First-principles data

Crystal & Space group & Case & Method & Remark & Result & experiment \\
\hline
Rh$_{4}$Pd(001) surface & Immm & 6.7 Å film & r2SCAN+D3(BJ) & - & specific surface energy 3.10 J/m2 & - \\
Hf$_{3}$CrAl$_{2}$C$_{2}$ & P3m1 & substitutional Si on the C site (Si$_{C}$) (next to 3 Cr and 3 Hf), 1 in 8 & r²SCAN & - & spin polarization around the Fermi energy 9.96 % & - \\
K$_{4}$Ca$_{4}$As$_{3}$P & I4mm & - & r²SCAN & - & V/N 32.9 Å³ per atom & - \\
K$_{2}$Sb$_{2}$SeTe$_{3}$ & P1 & neutral Se-on-Sb antisite defect (Se$_{Sb}$) (site 1 of 2), 32-atom cell & MS1 & - & total spin magnetic moment of the cell 1 μB; largest atomic spin magnetic moment 0.182 μB & - \\
InGa$_{2}$Al$_{5}$P$_{8}$ & Pm & neutral P vacancy defect (Vac$_{P}$) (site 6 of 8), 32-atom cell, from the pure elements & WC & doubtful: it includes the strain energy of another functional's geometry & formation energy 4.09 eV & - \\
VNi(110) surface & P4/nmm & 10.4 Å film & WC & doubtful: it includes the strain energy of another functional's geometry & specific surface energy 2.74 J/m2 & - \\
SrVSi2O7 & Cmcm & S substituting for O (site 4 of 4), 1 in 28 & HSE12s & - & theoretical largest energy gap near the Fermi level 4.975 eV; theoretical occupied-unoccupied gap 4.975 eV; total spin magnetic moment of the cell 4 μB; largest atomic spin magnetic moment 0.818 μB & - \\
TiSnO$_{4}$ & I4$_{1}$md & - & GGA-PBEsol & - & effective mass of electrons 0.91 mₑ & - \\
NiFe & I41/amd & - & HSE06 & - & D(E) averaged from about 0.2 eV below to about 0.2 eV above E$_{F}$ 0.300 states/eV per atom; spin polarization around the Fermi energy -28.71 %; largest atomic spin magnetic moment 3.340 μB & Fe0.5Ni0.5 (alloy, Fm-3m): ordered moment = 2.54 μB (single crystal, for Fe, 300 K, disordered, neutron scattering) \\
Ni$_{2}$SeTe$_{2}$(100) surface & P-1 & 10.9 Å film & HSE06 & - & theoretical E$_{gap}$ 0.00 eV & - \\
YPtPdIn & F-43m & - & r²SCAN & - & V/N 19.2 Å³ per atom & - \\
Zr$_{4}$ZnCdO & P-1 & - & HSE12s & - & theoretical E$_{gap}$ 0.00 eV & - \\
BaSrZnP₂ & Cmc2₁ & (100) slab, 8.5 Å thick & HSE06 & - & theoretical smallest direct gap 1.266 eV & - \\
CrFe$_{2}$Ni$_{9}$ & P4/mmm & - & GGA-PBEsol & - & D(E) averaged from about 0.4 eV below to about 0.4 eV above E$_{F}$ 1.023 states/eV per atom; spin polarization around the Fermi energy -11.93 %; largest atomic spin magnetic moment 2.942 μB & - \\
La$_{3}$RhAl$_{3}$Ge$_{2}$ & P-62m & - & mBEEF & doubtful: it includes the strain energy of another functional's geometry & formation enthalpy -0.84 eV atom⁻¹ & - \\
strontium hydride fluoride (SrHF) & P4/nmm & (101) slab, 13.3 Å film & HSE06 & - & specific surface energy 0.33 J/m2 & - \\
LiPtPd$_{2}$ & Cmmm & - & r2SCAN-L & - & V/N 14.5 Å³ per atom & - \\
Cs$_{3}$RbGd$_{4}$Se$_{8}$ & R-3m & - & r²SCAN & - & effective mass of electrons 0.49 mₑ & - \\
InGaAsP & P1 & - & MACE-MPA-0 (machine-learned potential) & - & Voigt–Reuss–Hill shear modulus 15.04 GPa; VRH-averaged elastic modulus E 41.36 GPa; mixing energy relative to InGaP$_{2}$ and InGaAs$_{2}$ in the Cmmm structure -7.156 meV/atom; Poisson's ratio ν$_{H}$ in the Hill approximation 0.375; H$_{V}$ (empirical estimate) 2.271 GPa; aggregate compressional wave velocity V$_{P}$ 4.061 km/s & - \\
CaZr$_{2}$TeO$_{8}$ & Cmmm & - & MACE-MPA-0 (machine-learned potential) & - & incompressibility 154 GPa & - \\
Sb4SeTe5 & Cm & neutral Te vacancy (site 1 of 5), 30-atom cell & M06 & - & theoretical largest energy gap near the Fermi level 0.985 eV; theoretical occupied-unoccupied gap 0.985 eV & - \\
TaNbW$_{2}$ & P4/mmm & substitutional Zr on the Nb site (Zr$_{Nb}$), 1 in 8 & GGA-PBEsol & - & D(E) averaged from about 0.4 eV below to about 0.4 eV above E$_{F}$ 0.762 states/eV per atom & - \\
BaNiO₂ & P3₁21 & - & OFR2 & - & magnetization M 0.50 μ_B/atom & - \\
CoCuCr2O8 & C2/m & - & BEEF-vdW & doubtful: it includes the strain energy of another functional's geometry & mixing energy relative to CuCrO$_{4}$ and CoCrO$_{4}$ in the Cmcm structure -40.87 meV/atom & - \\